Simulation summary

Q: What does HSE06 give for a Si vacancy with 3 N in place of 3 C beside it near the interface of SiO2 on the polar faces of 4H-SiC (3.2 Å into the 4H-SiC from interface 1, the Si face, (0001), of 4H-SiC against SiO2) (remark: one site in one model; this method missed its lab check)?
A: The isotropic C-13 hyperfine parameter of the atom with the largest spin population, charge 0 is 77.8 MHz.

Q: What does HSE06 give for C on O's site with added H near the interface of amorphous SiO2 on amorphous InGaZnO4 (1.7 Å into the amorphous InGaZnO4 from interface 1) (remark: one site in one model; the passivant doesn't stay bonded at the defect; its depth differs with its charge; this method missed its lab check)?
A: The isotropic C-13 hyperfine parameter of the atom with the largest spin population, charge 0 is 128.1 MHz.

Task: estimate the HSE06 result for the C-for-O substitution with H introduced near the bixbyite In2O3(001)/amorphous Al2O3 heterointerface (2.5 Å deep in bixbyite-phase In2O3, relative to interface 1) (remark: one site in one model; this method missed its lab check).
Answer: isotropic C-13 hyperfine parameter of the atom with the largest spin population, charge 0 59.0 MHz

Task: estimate the HSE06 result for substitutional C on an O site with added H near the amorphous Al2O3/amorphous InGaZnO4 interface (depth in a-InGaZnO4 = 6.9 Å, relative to interface 1) (remark: one site in one model; its depth differs with its charge; this method missed its lab check).
Answer: isotropic C-13 hyperfine parameter of the atom with the largest spin population, charge +4 105.3 MHz